compound; space group; case; functional; remark; result
hexagonal ruthenium; P63/mmc; cleavage fracture on a (0001) plane decorated with Cu_Ru substitutional defects, 7.9 Cu atoms/nm² (1 per 2 primitive in-plane cells), charge-neutral supercell, cleavage plane between atomic layers 2.13 Å apart, Cu in the crystal prior to cleavage; DFT-r2SCAN; r2SCAN probably overstates the clean faces' magnetism; "Bader charge on Cu 0.07 e; nearest Cu–Ru separation 2.626 Å; expansion perpendicular to the sheet -0.10 Å"
bare Cu(100) surface; -; "surface Cu atom (bonded to 8 Cu, and to O of the adsorbate; 0.1 Å above the adsorbate-free surface's top heavy atom; one of 4 alike) beside reacted N2O (split into N2 (on Cu) and O (on Cu)), θ = 0.99 nm⁻²"; r²SCAN on r²SCAN+rVV10 geometries; other products may be lower; "atoms-in-molecules (AIM) charge on Cu in the ground state 0.22 e; q_Bader(Cu) with the core hole (hole charge included) 0.69 e"
Al3Sc; Pm-3m; Cu on Sc's site at the coherent twin boundary on (111), a mirror twin; r²SCAN (VASP); -; "Q_Bader(Cu), site nearest the fault plane -1.1 e; minimum Cu–Al separation for the site nearest the fault plane 2.459 Å; distance of the Cu atom from its nominal position when occupying the site nearest the fault plane 0.58 Å; Bader charge on Cu in the bulk-like region far from the fault -0.7 e; shortest Cu–Al bond length far from the fault 2.598 Å; distance of the Cu atom from its ideal site in the bulk-like region far from the fault 0.34 Å"
an extra Cu atom in hydrogenated amorphous silicon carbonitride (SiCN:H) with 21% H; -; charge +1, mean over cells; DFT-r2SCAN; "the glass is a bond-switching model; the guest binds to a flaw of the glass in some cells"; "QTAIM charge of Cu at the start of migration 0.54 e; net spin moment at the initial site of the migration path 0.0 Bohr magnetons; dNN(Cu) in the initial state of migration 2.00 Å; initial-state strain energy of the glass matrix for migration 0.05 eV"